With DFT (PBEsol), we obtain for Na₃Li(SO₄)₂ [C2] a ρ_calc of 2.19 g/cc. With DFT (PBE), we obtain for CsBC₂O₆ [Cc] a ρ_calc of 3.05 g/cc, a signed distance to the hull of all other phases (positive above) of 5 meV/atom and an atomization energy per atom of 5.89 eV/atom.